DFT results

Compound  Symmetry  System  Method  Remark  Result
CoNi2Zn  R-3m  -  PBEsol  -  N(E) within ~0.2 eV of EF 1.055 states/eV per atom; ⟨vF⟩ 2.971 10⁵ m/s; spin polarisation near the Fermi level -55.94 %; largest on-site spin moment 1.626 μB
Sr2MgIr4Sb3  C222  Pt_{Ir} defect (site 1 of 3), site fraction 1/12  HSEsol  -  N(E) within ~0.4 eV of EF 0.405 states/eV per atom
AgNCO  P2_1/m  Bi_{C} defect, site fraction 1/8  LDA  -  net spin magnetization integrated over the cell 0.999 μB; largest on-site spin moment 0.420 μB
Fe2NiAs  I4/mmm  (100)-oriented surface, t_film = 5.2 Å  PBEsol  -  N(E) within ~0.2 eV of EF 0.907 states/eV per atom; spin polarisation near the Fermi level -37.66 %; largest on-site spin moment 2.699 μB
ordered Ge1.5Si2.5C3  P1  N_{C} defect (site 6 of 6), site fraction 1/12  MACE-MPA-0 (machine-learned potential)  -  substitutional energy -0.95 eV
Nb3V2N5  P-6m2  Va_{N}^{0} defect (next to 3 Nb and 3 V), periodic cell with 40 atoms  r2SCAN  -  average displacement of first-nearest-neighbor atoms away from the defect site 0.032 angstrom; largest atomic shift in the host crystal 0.079 angstrom
CaCO3-IIIb  -  (100)-oriented surface, t_film = 8.7 Å  HSE06  -  electron affinity 0.87 eV
Ra4Mg4SbP3H4  P3m1  -  PBEsol  -  electron band mass 0.36 m_e
Sc3Co2Pd  P4/mmm  (110)-oriented surface, t_film = 6.7 Å  PBEsol  doubtful  N(E) within ~0.2 eV of EF 0.779 states/eV per atom
Sr8Mg4In12Al15Cd  I-4m2  -  HISS  -  N(E) within ~0.4 eV of EF 0.210 states/eV per atom
Mo2RuTe4  P-1  (001)-oriented surface, t_film = 14.1 Å  LAK  -  theoretical Eg (direct) 0.370 eV
HfTaNb  Cm  -  r2SCAN  -  volume 19.3 Å³ per atom
Mo2CoNi  I4/mmm  (100)-oriented surface, t_film = 5.5 Å  r2SCAN  -  specific surface energy 2.99 J/m2
Ta2WC3  I4/mmm  (001)-oriented surface, t_film = 13.2 Å  TM  doubtful: it includes the strain energy of another functional's geometry  specific surface energy 1.64 J/m2
Ti2Nb2C3  C2/m  -  PET-OMat-S (machine-learned potential)  -  GH 126.2 GPa; Young's modulus E in the Hill approximation 315.9 GPa; Poisson's ratio (Hill) 0.252; longitudinal wave speed cL in a polycrystal 7.833 km s⁻¹; shear sound speed (polycrystalline) 4.510 km s⁻¹; Debye temperature derived from elastic moduli 648.7 K
Zr2TiGe2  P4/mbm  (101)-oriented surface, t_film = 11.6 Å  r2SCAN  -  average nearest-neighbor distance 2.657 angstrom; distance between the top and bottom atomic planes of the slab 10.80 angstrom; minimum atomic pair distance r_min 2.529 angstrom
Mo2W2Cr9  R3m  -  HSEsol  -  theoretical VBM–CBM gap 0.00 eV
stannite Cu2HgSiTe4  I-42m  Ir substituting for Cu, 1 in 8  AK13  doubtful: the moment doesn't fit the electron count, so bands are partly filled on this k-mesh  net spin magnetization integrated over the cell 1.335 μB; largest on-site spin moment 0.620 μB
Al5P2As2Sb  R3m  -  SevenNet-l3i5 (machine-learned potential)  -  bulk elastic modulus 64 GPa
Ni4Au2CuAg2  C2/m  -  HSE06  -  theoretical VBM–CBM gap 0.00 eV
Pb3SnS4  C2/m  -  r2SCAN  -  volume 26.1 Å³ per atom
Mg5Zn4  I4/mmm  -  PBEsol  -  N(E) within ~0.4 eV of EF 0.351 states/eV per atom
rock salt CdSe  -  Sr_{Cd} defect, site fraction 1/16  r2SCAN+SOC  -  theoretical gap between the highest occupied and lowest unoccupied levels 0.000 eV
K2SnBr4  C2/m  -  HISS  -  theoretical Eg (direct) 3.547 eV